GGA-PBEsol gives the (0001) surface plane of rhombohedral ordered W₀.₈Mo₀.₂ (space group R3̄m) (4.6 Å thick film) a surface energy of 3.85 J/m2.

MACE-MPA-0 (machine-learned potential) predicts that the (1 1 1) surface plane of cubic Al₃Ir (space group Pm3̄m) (8.9 Å thick film) has a surface energy of 0.88 J/m2.